Formula & Case & Theory & Remark & IR band intensity per simulation cell (sum over both field directions parallel to the surface) [km/mol] \\
\hline
alpha-cristobalite SiO2 (101) surface carrying 4.9 × 10¹⁴ single silanols/cm² & band of the Se-H stretch of SeH bonded to Hf (one mode per cell) at the reacting site after the step O-HfCl3* + H2Se → O-HfCl2(SeH)* + HCl (earlier: HfCl4 binds at O-H and loses Cl as HCl), 1.6 nm² per periodic cell & DFT (PBEsol) & not checked against measurements; the product may have lower forms; rough, from few k-points & 1.2 \\